Simulation summary

| formula | system | functional | remark | result |
|---|---|---|---|---|
| pristine NiSi(010) in the Pnma setting with b as the smallest lattice parameter | Si atom (in Cl4Si2; bonded to 2 Cl and Si, and to Ni of the surface) of reacted Si2Cl6 (split into Cl4Si2 (on Ni and Si) and 2 × Cl (on Si)), at a coverage of 0.89/nm² | r2SCAN+rVV10 | the thin slab distorts; the surface is metastable, as it has a lower form; other products may be lower | distance from Si to its nearest bonded Cl neighbour 2.07 angstrom; Si-Cl bond length (max) 2.13 angstrom; d_Si-Si 2.37 angstrom; adsorbate–surface Si–Ni bond length 2.20 angstrom; vertical distance above the highest heavy atom of the adsorbate-free surface 2.1 angstrom |
| isolated system of one neutral potassium atom and one neutral rhodium atom | lowest-energy state found, classical scattering from the repulsive branch, K incident on Rh at rest, as a function of laboratory energy | scalar-relativistic r2SCAN | not checked against measurements | nuclear stopping power per unit atomic number density at 138 eV 209 eV Å²; nuclear stopping power per unit atomic number density at 414 eV 395 eV Å²; nuclear stopping power per unit atomic number density at 1380 eV 723 eV Å²; nuclear stopping power per unit atomic number density at 4140 eV 1070 eV Å² |
| amorphous multicomponent oxide with In, Ga and Zn cations in a mole ratio of 1:2:1 | In atom (neighbours O at 2.07, 2.11, 2.13, 2.17 and 2.23 Å; nearest metal Ga at 3.09 Å; 5.04 Å from the defect) at an O vacancy holding one H (charge 0; as H on metal; the missing O was bonded to 3 In and 1 Ga; nearest metals Ga at 2.2 Å, In at 2.4 Å, In at 2.5 Å, In at 2.6 Å and Zn at 3.1 Å) | HSE06 on r2SCAN geometries | not checked against measurements; a learned potential made the glass; it may ionize in a larger cell; this method's Ga and In couplings were 30 to 70% too small in two measured radicals; the isotropic part lacks core polarization; this form is never the stable one in HSE06 | isotropic hyperfine parameter a for In-115 79.0 MHz; smallest-magnitude eigenvalue of the In-115 hyperfine matrix 78.0 MHz; intermediate-magnitude principal value of the ¹¹⁵In hyperfine tensor 79.0 MHz; principal ¹¹⁵In hyperfine coupling constant of greatest magnitude 80.0 MHz |
| Si(NH<sub>2</sub>)F<sub>2</sub>-NH<sub>2</sub> in water | reactant state, dash marks the bond to be attacked | ωB97M-V/SMD//B3LYP-D4 | - | Wiberg index of the scissile Si–N bond to the leaving group 0.88; IAO atomic charge at the Si centre 1.96 e; IAO partial charge of the leaving nitrogen atom -1.07 e; HOMO eigenvalue -10.347 eV; E<sub>LUMO</sub> (possibly a diffuse state) 0.839 eV |